DFT results

orthorhombic ordered In0.5Ga0.5P0.5As0.5 in Pmm2, #25 was studied in SCAN (remark: doubtful: it includes the strain energy of another functional's geometry), where its formation energy equals -0.35 eV/atom.
Within LDA, trigonal SnZrS4 in P3m1, #156 is found to have an orientationally averaged effective hole mass (harmonic average) of 0.707 m_e.
Within PBEsol, Mn2Cu2Cd2AlIn in P4mm (2 + 2 superlattice) (remark: doubtful: differences from other cells or methods may come from unequal k-meshes, smearings or other settings) is found to have a net magnetization of 0.72 μ_B/atom.
Within HSE06@PBE, a sheet of Bi2Te3 (two layers, parallel, Te over a deeper Te) is found to have a theoretical smallest direct gap of 0.869 eV.
Gd2LaYO6 in P3m1 (1 + 1 superlattice) was studied in PBEsol, where its largest atomic spin magnetic moment equals 6.778 μB.
rhombohedral ordered Cd0.5Zn0.5Te0.25Se0.5S0.25 in R3m, #160 (2:2 superlattice) was studied in LDA, where its volume equals 25.2 Å³/atom.
Fe2MnCoB4 in Pm (1 + 1 superlattice) was studied in PET-OMat-S (machine-learned potential), where its GH equals 146.6 GPa, its isotropic Young's modulus in the Voigt–Reuss–Hill (VRH) scheme equals 367.9 GPa, its maximum zone-centre phonon frequency ω_max of the modelled cell equals 747.5 cm^-1, its Hill-averaged Poisson ratio equals 0.255, its speed of sound (longitudinal, polycrystalline) equals 8.001 km s⁻¹ and its polycrystalline transverse sound velocity equals 4.588 km s⁻¹.
Within r2SCAN, rhombohedral TaCuO3 in R-3c, #167 (remark: doubtful) is found to have an orientationally averaged effective hole mass (harmonic average) of 3.290 m_e.
cubic perovskite KSnI3 in Pm-3m was studied in PET-OMat-S+D3(BJ) (machine-learned potential), where its formation energy equals -1.10 eV/atom.
trigonal MoReSSeTe2 in P3m1, #156 (1:1 superlattice) was studied in rev-vdW-DF2, where its volume equals 21.7 Å³/atom.
Within PET-MAD-S 1.6 (machine-learned potential), monoclinic ordered TiTaSi1.5Ge0.5 in Pm, #6 is found to have a GH of 74.90 GPa, an isotropic Young's modulus in the Voigt–Reuss–Hill (VRH) scheme of 192.1 GPa, a Hill-averaged Poisson ratio of 0.282, a speed of sound (longitudinal, polycrystalline) of 5.518 km s⁻¹, a polycrystalline transverse sound velocity of 3.038 km s⁻¹ and a θD from elastic constants of 402.5 K.
A 2D slab of SiSSe (180°-twisted bilayer, Se-on-Se stacking) was studied in r2SCAN+D3(BJ) (remark: doubtful), where its electron affinity equals 5.51 eV.
hexagonal PbSnTa2S4 in P-6m2, #187 (2:2 superlattice) was studied in PBE (remark: doubtful: it includes the strain energy of another functional's geometry), where its formation energy equals -0.90 eV/atom.
Within PBEsol, monoclinic PtCo2Ir in C2/m, #12 is found to have a theoretical E_gap of 0.00 eV.
Within MACE-MPA-0 (machine-learned potential), monoclinic InBAl2Sb2AsP in Pm, #6 (2:2 superlattice) is found to have a volume of 24.2 Å³/atom.
Within PBE, monoclinic Ni2PtFe in P2/m, #10 is found to have a net magnetization of 1.13 μ_B/atom.